DFT results

AlAg3 [Pmm2, orthorhombic], constrained to the Ag3In lattice by MS-B86bl → computed band gap 0.0 eV